## NiAs-type magnesium selenide (P6_3/mmc, No. 194)
DFT-PBEsol results
V/N: 20.3 Å3/atom